Simulation summary

## rutile ruthenium dioxide, Zr atom occupying a Ru lattice site, 1 in 8
DFT-LDA results
density of electronic states g(E) within roughly 0.4 eV on either side of the Fermi level: 0.660 states/eV per atom

## Hf₇TaC₆N₂ (space group Cm), neutral Hf vacancy (site 1 of 7), 48-atom cell
HISS results
density of electronic states g(E) within roughly 0.4 eV on either side of the Fermi level: 0.125 states/eV per atom

## Rh₂CuGe (space group Fm3̄m), neutral Cu on the Ge site, 32-atom cell
hybrid DFT (HSE06) results
density of electronic states g(E) within roughly 0.4 eV on either side of the Fermi level: 0.350 states/eV per atom

## HfCuZn (space group P6̄m2), neutral Zn on the Cu site, 36-atom cell
DFT (r2SCAN) results
density of electronic states g(E) within roughly 0.4 eV on either side of the Fermi level: 0.684 states/eV per atom

## ordered Sr₂Al₀.₅Ga₂.₅ (space group Amm2)
BLYP results
density of electronic states g(E) within roughly 0.4 eV on either side of the Fermi level: 0.588 states/eV per atom

## TaReSi (space group P31m), Nb atom occupying a Ta lattice site, 1 in 9
optB86b-vdW results
density of electronic states g(E) within roughly 0.4 eV on either side of the Fermi level: 0.581 states/eV per atom

## Pd₂Al (space group Pnma)
hybrid DFT (HSE06) results
density of electronic states g(E) within roughly 0.4 eV on either side of the Fermi level: 0.299 states/eV per atom

## TiPdGe (space group P-6m2), neutral Ti-on-Pd antisite, 36-atom cell
optPBE-vdW results
density of electronic states g(E) within roughly 0.4 eV on either side of the Fermi level: 0.719 states/eV per atom

## Ni₃Fe (space group P6₃/mmc), Ru atom occupying a Fe lattice site, 1 in 6
hybrid DFT (HSE06) results
density of electronic states g(E) within roughly 0.4 eV on either side of the Fermi level: 0.243 states/eV per atom
spin polarization P close to the Fermi level: -19.02 %
net magnetic moment of the simulation cell (spin only): 32.26 μB
largest atomic spin magnetic moment: 3.483 μB

## RbEuS2 (space group R-3m), P substituting for S, 1 in 14
DFT (r2SCAN) results
density of electronic states g(E) within roughly 0.4 eV on either side of the Fermi level: 0.563 states/eV per atom
spin polarization P close to the Fermi level: 94.91 %
net magnetic moment of the simulation cell (spin only): 41 μB
largest atomic spin magnetic moment: 6.394 μB

## Pd₉NiIn₂ (space group P4/mmm), Ag atom occupying a Pd lattice site (site 3 of 4), 1 in 18
TM results
density of electronic states g(E) within roughly 0.4 eV on either side of the Fermi level: 0.882 states/eV per atom

## GeSi5C5Sn (space group Pm), Bi substituting for Sn, 1 in 4
HISS results
density of electronic states g(E) within roughly 0.4 eV on either side of the Fermi level: 0.071 states/eV per atom